Calculated properties

| Crystal | Space group | System | Method | Result | experiment |
|---|---|---|---|---|---|
| SV | No. 63 | - | GGA-PBEsol | crystallographic density Dx 5.390 g cm⁻³; average distance from each atom to its closest neighbor 2.354 Å; lattice parameter along the a axis 3.124 Å; cell length b 5.403 Å; c-axis length 6.061 Å; mean distance d_avg of the 6 nearest atoms from the S site 2.354 Å | SV (phase not stated): density 4.89 g/cm³ (specific gravity) |
| AgCl6LaRb2 | No. 225 | +0.75% isotropic strain within the (110) plane | GGA-PBEsol | strain energy 0.244 meV atom⁻¹; avg. in-plane stress (+ = tension) 0.209 GPa | - |